Calculated properties

Compound  Space group  Case  Theory  Remark  Result
Ba2SrWO6  R-3  Nb on W's site, in the growth that favours it most  r2SCAN with HSE06 band edges  further charges may be stable  formation energy for E_F in the middle of the band gap -0.04 eV
CdZnTe2  P-4m2  -  r2SCAN+rVV10  -  a-axis thermal pressure coefficient at room temperature 1.0 MPa/K; thermal pressure slope ∂P_th/∂T along b at room temperature 1.0 MPa/K; ∂P_c/∂T at constant strain at room temperature 0.96 MPa/K
Rb5LiO2Te  P4/mmm, No. 123  antisite Te on the O sublattice (TeO), in the growth regime where the defect forms most readily  r2SCAN+rVV10 with HSE06 band edges  -  formation energy E_f of the defect with charge +1 for a Fermi level at the top of the valence band 1.66 eV; formation energy E_f of the defect with charge 0 for a Fermi level at the top of the valence band 2.17 eV
Sc4HfAl2  R-3m, No. 166  -  DFT-r2SCAN  -  Néel temperature 109 K; mean-field estimate of the ordering temperature 174 K